Calculated properties

DFT-PBEsol gives monoclinic Cu$_{5}$Sb (C2/m, no. 12) a wavenumber of the lowest-lying optical phonon at the Brillouin zone centre (negative if imaginary) of 97.60 1/cm. MEAM (force field) predicts that tetragonal AlPd$_{8}$ (I4/mmm, no. 139) has a wavenumber of the lowest-lying optical phonon at the Brillouin zone centre (negative if imaginary) of 96.06 1/cm. PET-OMat-S (machine-learned potential) gives tetragonal Sc$_{4}$AsSe$_{3}$ (I4/mmm, no. 139) a wavenumber of the lowest-lying optical phonon at the Brillouin zone centre (negative if imaginary) of 64.35 1/cm. MACE-MPA-0 (machine-learned potential) gives orthorhombic NbTa$_{2}$C$_{3}$ (Cmcm, no. 63) a wavenumber of the lowest-lying optical phonon at the Brillouin zone centre (negative if imaginary) of 112.8 1/cm. DFT-PBEsol predicts that tetragonal SnCs$_{2}$Cl$_{4}$Br$_{2}$ (I4/mmm, no. 139) has a wavenumber of the lowest-lying optical phonon at the Brillouin zone centre (negative if imaginary) of 33.25 1/cm. DFT-PBEsol predicts that tetragonal FeCr$_{4}$Nb$_{5}$ (P4/mmm, no. 123) has a wavenumber of the lowest-lying optical phonon at the Brillouin zone centre (negative if imaginary) of 46.70 1/cm. PET-OMAD-S (machine-learned potential) gives monoclinic YSbS$_{3}$ (P2$_{1}$/m, no. 11) a wavenumber of the lowest-lying optical phonon at the Brillouin zone centre (negative if imaginary) of 64.00 1/cm. DFT-PBEsol predicts that orthorhombic PtNb$_{4}$ (Fmmm, no. 69) has a wavenumber of the lowest-lying optical phonon at the Brillouin zone centre (negative if imaginary) of 48.42 1/cm. EAM (force field) predicts that orthorhombic Ag$_{3}$AuMg (Cmcm, no. 63) (remark: doubtful: it relaxed to a cell whose proportions differ from the given one's by over 8%) has a wavenumber of the lowest-lying optical phonon at the Brillouin zone centre (negative if imaginary) of 60.25 1/cm. DFT-PBEsol gives tetragonal PdRh$_{2}$ (I4/mmm, no. 139) a wavenumber of the lowest-lying optical phonon at the Brillouin zone centre (negative if imaginary) of 140.1 1/cm. DFT-PBEsol gives orthorhombic Cu$_{3}$Ca$_{2}$O$_{5}$ (Cmmm, no. 65) a wavenumber of the lowest-lying optical phonon at the Brillouin zone centre (negative if imaginary) of 50.02 1/cm. DFT-PBEsol predicts that TiRh6Al5 (Cmmm) has a wavenumber of the lowest-lying optical phonon at the Brillouin zone centre (negative if imaginary) of 129.7 1/cm. PET-OMat-S (machine-learned potential) gives tetragonal ZnCu$_{4}$La$_{5}$ (P4/mmm, no. 123) a wavenumber of the lowest-lying optical phonon at the Brillouin zone centre (negative if imaginary) of 29.01 1/cm. DFT-PBEsol gives RbNaCdO2 (C2/c) a wavenumber of the lowest-lying optical phonon at the Brillouin zone centre (negative if imaginary) of 30.61 1/cm. SevenNet-l3i5 (machine-learned potential) predicts that tetragonal Ga$_{2}$WHf$_{2}$ (P4/mbm, no. 127) has a wavenumber of the lowest-lying optical phonon at the Brillouin zone centre (negative if imaginary) of 60.61 1/cm. DFT-PBEsol gives monoclinic TlSbF$_{6}$ (C2/m, no. 12) a wavenumber of the lowest-lying optical phonon at the Brillouin zone centre (negative if imaginary) of 23.38 1/cm.